KMnS2 (space group C2/c, monoclinic), (001) surface, 4.9 Å film by DFT-PBE → average nearest-neighbor distance 2.516 Å, film thickness t from the outermost nuclear positions 3.773 Å, shortest nearest-neighbor distance 2.302 Å